Simulation summary

According to DFT-r2SCAN, Zn₅S₂Se₃ [Imm2] has a lowest optical-branch frequency at the BZ center (negative for an imaginary mode) of 56.43 cm^-1, an orientationally averaged electronic relative permittivity εr,∞ of 6.011 and a n∞ (orientational average) of 2.452.
At the PET-OMAD-S (machine-learned potential) level, In₂Ga₂BAs₅ [I4̄m2] shows a B0 of 67 GPa.
At the DFT-PBEsol level, YTiPt [P4/nmm] (on the lattice of YScPt) shows a ρλ product along [001] of 19.45 10⁻¹⁶ Ω m².
At the PET-OMat-S+D3(BJ) (machine-learned potential) level, CsKS [F4̄3m] shows an E_form of -1.11 eV/atom.
According to DFT (LDA), ZrMoIr₆ [P4/mmm] has a density of states N(E) averaged over approximately EF ± 0.2 eV of 0.440 states/eV per atom.
At the r2SCAN+D3(BJ)-ATM level, LiScSTe [Cc] shows an average electron effective mass of 1.19 m₀.
According to PET-OMAD-S (machine-learned potential), AuAg₂Zn [P4/mmm] has an E_form of -0.11 eV/atom.
According to DFT (LDA), Mg₂C₃ [C2/m] (+3% biaxial strain in the (100) plane, other dimensions held) has a lowest optical-branch frequency at the BZ center (negative for an imaginary mode) of 213.2 cm^-1.
At the DFT-PBEsol level, Sn₃Si₂Ge [Imm2] (-1.5% biaxial strain in the (001) plane, other dimensions held) shows a lowest optical-branch frequency at the BZ center (negative for an imaginary mode) of 54.16 cm^-1.
At the DFT-PBEsol level, CsScSe₂ [R3̄m] shows a B0 of 42 GPa.
At the LDA+SOC level, Na₂ThP₂ [P3̄m1] (+1.5% uniaxial strain along [0001]) shows an energy relative to the unstrained structure of 0.775 meV/atom and a tension-positive uniaxial stress of 0.782 GPa.
At the HSE12s level, Ga₂Al₂N₃P [P3m1] shows a lowest optical-branch frequency at the BZ center (negative for an imaginary mode) of 79.98 cm^-1.
At the rVV10+SOC level, Ba2FeLi [R3m] (remark: not the ground state) shows a density of states N(E) averaged over approximately EF ± 0.2 eV of 1.394 states/eV per atom, a highest spin moment of any atom of 2.738 μB and a largest magnitude of the atomic orbital moment μL of 0.132 μB.
At the PBEsol+D3(BJ) level, chalcopyrite ZnSiAs₂ shows an atomic volume of 20.8 Å³/atom.
According to LAK, Mg₂CdHgSe₄ [I4̄2m] has a calculated energy band gap of 1.80 eV.
Experiment gives Al (Fm-3m) a band gap of 0 eV (a metal, no gap). At the DFT-HSE06 level, Al [I4/mmm] shows a calculated energy band gap of 0.00 eV.